DFT results

Formula  Space group  Functional  Main component V_zz of the EFG tensor at Cl [×10²¹ V/m²]  Cl-site field-gradient asymmetry parameter  Cl quadrupolar coupling magnitude [MHz]  Highest Cl NQR frequency [MHz]
monoclinic TiIn2Br2Cl4  #12  r2SCAN+U+rVV10  6.35  0.17  12.5  6.30